DFT results

According to r²SCAN, Ti2AgSn [P4/mmm] has a sizes of spin moments (with spin-orbit coupling, Ti) of 1.04 μB. According to r²SCAN, Ca2MnIr4Si3 [P-4m2] has a sizes of spin moments (with spin-orbit coupling, Mn) of 3.49 μB. At the r²SCAN level, MnAu6Sn [P4/mmm] shows a sizes of spin moments (with spin-orbit coupling, Mn) of 4.37 μB. At the r²SCAN level, LaPtAlO6 [P312] shows a sizes of spin moments (with spin-orbit coupling, Pt) of 0.47 μB and a sizes of spin moments (with spin-orbit coupling, O) of 0.16 μB. At the r2SCAN+rVV10 level, Sr2LaUS6 [P21/c] shows a sizes of spin moments (with spin-orbit coupling, U) of 1.07 μB. At the r2SCAN+U+rVV10 level, RbTlMnCl4 [P21/m] shows a sizes of spin moments (with spin-orbit coupling, Mn) of 4.28 μB. According to r²SCAN, Fe3Co2Ir4 [C2/m] has a sizes of spin moments (with spin-orbit coupling, Co) of 1.87 μB. According to r²SCAN, Y3US6 [P21/m] has a sizes of spin moments (with spin-orbit coupling, U) of 2.43 μB. According to r2SCAN+rVV10, Cs2TlRuCl6 [Fm-3m] has a sizes of spin moments (with spin-orbit coupling, Ru) of 0.74 μB and a net spin moment (with spin-orbit coupling) of 0.99 μB per formula unit. According to r²SCAN, UCo3B2 [P6/mmm] has a sizes of spin moments (with spin-orbit coupling, U) of 1.51 μB and a net spin moment (with spin-orbit coupling) of 1.40 μB per formula unit. According to r²SCAN, CeUPu2N4 [P2/m] has a sizes of spin moments (with spin-orbit coupling, Ce) of 0.30 μB, a sizes of spin moments (with spin-orbit coupling, U) of 0.59 μB and a net spin moment (with spin-orbit coupling) of 9.41 μB per formula unit. At the r2SCAN+U level, Cu2Te2O5Cl2 [P-4] shows a sizes of spin moments (with spin-orbit coupling, Cu) of 0.68 μB. At the r²SCAN level, Mg2CrTaN4 [P2/m] shows a sizes of spin moments (with spin-orbit coupling, Cr) of 2.35 μB. At the r²SCAN level, Na2Li3IrO6 [C2/m] shows a sizes of spin moments (with spin-orbit coupling, Ir) of 0.73 μB and a net spin moment (with spin-orbit coupling) of 1.86 μB per formula unit. According to r²SCAN, LaNiHf2N4 [Cmcm] has a sizes of spin moments (with spin-orbit coupling, Ni) of 0.70 μB and a net spin moment (with spin-orbit coupling) of 0.94 μB per formula unit. According to r²SCAN, Mg3MnPt4 [Pmma] has a sizes of spin moments (with spin-orbit coupling, Mn) of 4.07 μB.